First-principles data

compound & symmetry & functional & density [g/cm^3] & cohesive energy [eV per atom] \\
\hline
Zr$_{2}$WN$_{4}$ & P6$_{3}$/m & r2SCAN & 8.20 & 6.82 \\